First-principles data

NbWS<sub>2</sub>Te<sub>2</sub> (space group Cm), 2D sheet, N = 2 layers / HSE06+D3(BJ) / density of states within about 0.2 eV of the Fermi level 0.468 states/eV per atom
PtNi8 (space group I4/mmm) / PBEsol+SOC / density of states within about 0.2 eV of the Fermi level 1.664 states/eV per atom / largest spin moment on one atom 0.650 μB / largest orbital moment on one atom, in size 0.103 μB
Mn<sub>3</sub>Rh, slab cut parallel to the (111) plane, approximately 8 Å thick / optPBE-vdW / density of states within about 0.2 eV of the Fermi level 1.375 states/eV per atom
Ti<sub>2</sub>RuSi<sub>2</sub> (space group P4/mbm) / r²SCAN+rVV10 / density of states within about 0.2 eV of the Fermi level 0.555 states/eV per atom
Pd<sub>3</sub>Te<sub>2</sub>, slab cut parallel to the (010) plane, approximately 11 Å thick / r2SCAN / density of states within about 0.2 eV of the Fermi level 0.591 states/eV per atom
Ta<sub>10</sub>Nb<sub>3</sub> (space group P-1), (010) surface plane, t<sub>film</sub> = 10.8 Å / SG4 / density of states within about 0.2 eV of the Fermi level 1.270 states/eV per atom
Pt<sub>2</sub>NiIn<sub>4</sub> (space group R-3m), (10-11) surface plane, t<sub>film</sub> = 3.6 Å / BEEF-vdW / density of states within about 0.2 eV of the Fermi level 0.425 states/eV per atom
WPt2Ni2 (space group C2/m), (100) surface, 9.0 Å film / optB88-vdW / density of states within about 0.2 eV of the Fermi level 0.878 states/eV per atom
Ta2Ru (space group I4/mmm), (001) surface, 4.8 Å film / HSE06 / density of states within about 0.2 eV of the Fermi level 0.994 states/eV per atom
Mg<sub>4</sub>PdAl (space group I422), (100) surface plane, t<sub>film</sub> = 10.1 Å / HSE06 (remark: doubtful) / density of states within about 0.2 eV of the Fermi level 0.367 states/eV per atom
Mg3La3PdIn2, (10-10) film, about 13 Å thick (on the ordered crystal's own axes), with Ga for the outermost In / r2SCAN / density of states within about 0.2 eV of the Fermi level 0.942 states/eV per atom
IrCo (space group I4<sub>1</sub>/amd), (001) surface plane, t<sub>film</sub> = 7.4 Å / HSE06 / density of states within about 0.2 eV of the Fermi level 0.593 states/eV per atom / spin polarisation near the Fermi level 2.58 % / largest spin moment on one atom 2.168 μB